First-principles data

A neutral vacancy on the Rh sublattice (V_Rh) in GaRhLi2 [F-43m, No. 216] (32-site supercell) was studied in r2SCAN, where its average outward breathing displacement of the defect's nearest neighbours equals -0.032 Å and its maximum host-atom displacement Δr_max equals 0.216 Å.
PdBaGeSi2 [I4mm, No. 107] was studied in MACE-MPA-0 (machine-learned potential), where its K0 equals 78 GPa.
SnSi2Se6 [C2/c, No. 15] was studied in PBEsol+D3(BJ) (remark: doubtful: it includes the strain energy of another functional's geometry), where its ΔEf equals -0.2 eV atom⁻¹.
Within HSE06, a neutral vacancy on the Ca sublattice (V_Ca) in CaAsP2 [P-1, No. 2] (32-site supercell) is found to have a computed E_LUMO − E_HOMO of 0.000 eV.
YBaF5 [Immm, No. 71] was studied in MS1, where its computed electronic band gap equals 7.0 eV.
ZrTeS4 [P2/m, No. 10] was studied in HSE06+D3, where its computed electronic band gap equals 1.5 eV.
A neutral In vacancy (site 1 of 3) in In3AlAs2Sb2 [P1] (32-atom cell, from the pure elements) was studied in r2SCAN (remark: doubtful), where its E_f equals 2.8 eV.
Within r2SCAN, a neutral Ag-on-Au antisite in HfAuAg [P4/nmm] (24-atom cell, from the pure elements) is found to have an E_f of 0.8 eV.
A Cd-on-Sn substitution (Cd_Sn) in SnMn3Ge2 [P6/mmm, No. 191] (on 1 of 6 sublattice sites) was studied in PBEsol, where its substitution energy equals 1.5 eV.
Within r2SCAN, the (11-20) surface of SrNiCu2 [R3m] (6.2 Å film) is found to have a surface energy γ of 1.2 J/m².
Within LDA+U, a neutral native Sr interstitial (Sr_i) in V2SrBa2O8 [R-3m, No. 166] (26-site supercell) is found to have a total spin moment per cell of 2 μB and a maximum local spin moment of 0.960 μB.
A neutral interstitial C atom (C_i) in AgBa6N [R-3, No. 148] (32-atom cell, chemical potentials of the pure elements) was studied in PET-MAD-S 1.6 (machine-learned potential), where its E_f equals -0.4 eV.